Task: estimate the ωB97X-D3(BJ) result for gaseous GaMe2(StBu)⁺ (doublet, cation of: (tert-butanethiolato)dimethylgallium).
Answer: Hirshfeld charge on Ga 0.56 e, Hirshfeld fragment charge per coordinated methyl group -0.04 e, Hirshfeld charge on the tert-butanethiolato ligand 0.53 e, Hirshfeld Nα − Nβ for the Ga atom 0.02, Hirshfeld spin population ρ_spin of each coordinated methyl group 0.02 and Hirshfeld spin population on the tert-butanethiolato ligand 0.94

Q: What does ωB97X-D3(BJ) give for gaseous GaH(OMe) (name: hydrido(methoxo)gallium)?
A: The Hirshfeld charge on Ga is 0.36 e, the net Hirshfeld charge on the single-atom hydrogen ligand of the central gallium is -0.10 e, the methoxy group Hirshfeld charge q(OMe) is -0.26 e, the Hirshfeld Nα − Nβ for the Ga atom is 0.72, the Hirshfeld spin density on the terminal H of the central Ga atom is 0.16 and the Hirshfeld spin density on the methoxy group is 0.11.

Q: What does ωB97X-D3(BJ) give for gaseous Ga(PH3)⁻ (triplet, anion of: (phosphine)gallium)?
A: The Hirshfeld charge on Ga is -0.81 e, the Hirshfeld partial charge on the phosphine ligand is -0.19 e, the Hirshfeld Nα − Nβ for the Ga atom is 1.51 and the Hirshfeld spin on the phosphine ligand is 0.48.

Q: What does ωB97X-D3(BJ) give for gaseous GaMe3(OMe2)⁺ (doublet, cation of: (dimethyl ether)trimethylgallium)?
A: The Hirshfeld charge on Ga is 0.54 e, the least positive partial charge on a single methyl ligand from Hirshfeld population analysis is -0.06 e, the highest Hirshfeld charge on any one methyl ligand is 0.21 e, the Hirshfeld charge on the dimethyl ether ligand is 0.36 e, the Hirshfeld Nα − Nβ for the Ga atom is 0.12 and the lowest net spin Nα − Nβ on one Me ligand (Hirshfeld partitioning) is 0.05.

Task: estimate the ωB97X-D3(BJ) result for gaseous GaMe(OMe) (name: methoxo(methyl)gallium).
Answer: Hirshfeld charge on Ga 0.39 e, Hirshfeld partial charge on the methyl (Me) ligand -0.12 e, methoxy group Hirshfeld charge q(OMe) -0.28 e, Hirshfeld Nα − Nβ for the Ga atom 0.69, Hirshfeld spin population of the methyl group 0.20 and Hirshfeld spin density on the methoxy group 0.11

Q: What does ωB97X-D3(BJ) give for gaseous GaCl(NH3) (name: amminechlorogallium)?
A: The Hirshfeld charge on Ga is 0.19 e, the Hirshfeld charge on Cl is -0.36 e and the net charge on the ammine ligand from Hirshfeld population analysis is 0.17 e.

Task: estimate the ωB97X-D3(BJ) result for gaseous GaH(NH2)⁻ (singlet, anion of: amidohydridogallium).
Answer: Hirshfeld charge on Ga -0.34 e, net Hirshfeld charge on the single-atom hydrogen ligand of the central gallium -0.28 e and Hirshfeld charge of the amido ligand -0.38 e

Q: What does ωB97X-D3(BJ) give for gaseous Ga(CH2tBu)Cl2⁺ (doublet, cation of: dichloro(neopentyl)gallium)?
A: The Hirshfeld charge on Ga is 0.59 e, the Hirshfeld charge on the neopentyl ligand is 0.54 e, the Hirshfeld (stockholder) charge of each Cl atom is -0.07 e, the Hirshfeld Nα − Nβ for the Ga atom is 0.14, the Hirshfeld spin population on the neopentyl ligand is 0.70 and the Hirshfeld spin on each Cl is 0.07.